Computed values

| Compound | Symmetry | Case | Method | Theoretical bandgap energy [eV] | experiment |
|---|---|---|---|---|---|
| ordered Ga$_{0.5}$Al$_{0.5}$Sb | Cm, no. 8 | +3.6% uniaxial strain along [100], other dimensions held | SCAN | 0.48 | - |
| Cd$_{4}$Hg$_{2}$STe$_{5}$ | P3m1, no. 156 | +2% uniaxial strain along [0001] | LAK | 0.00 | - |
| TlTeCl | - | free-standing 2D crystal | PBE0@PBE | 2.34 | - |
| hexagonal La2O3 | P-3m1 | -2% uniaxial strain along [0001] | DFT-PBE | 3.79 | unstrained La2O3 (P-3m1): band gap = 5.4 eV |
| TaNbCN | P4/mmm | -2.4% biaxial strain in the (100) plane | DFT-PBEsol | 0.00 | - |
| Ba3SrZr2Nb2O12 | I4mm | +1% uniaxial strain along [001], other dimensions held | DFT-PBEsol | 0.00 | - |
| SiPCl | P1, no. 1 | +1.6% uniaxial strain along [001], other dimensions held | HSE06@PBE | 1.32 | - |
| CsAgFCl | P4/mmm, no. 123 | - | HSE06@PBE | 2.80 | - |
| rock-salt LaAs | - | -3.6% biaxial strain in the (001) plane, other dimensions held | DFT-PBE | 0.00 | - |
| InF3 | Pm-3m | on the lattice of ScF3 | PBE0 | 7.17 | unstrained InF3 (R-3c): band gap = 8.2 eV |
| Ta$_{2}$NbCo$_{9}$ | P-3m1, no. 164 | at 2.5 GPa | DFT (r2SCAN) | 0.00 | - |
| Ge$_{2}$Si$_{9}$C | P3m1, no. 156 | -0.8% biaxial strain in the (0001) plane | GFN1-xTB (tight binding) | 0.00 | - |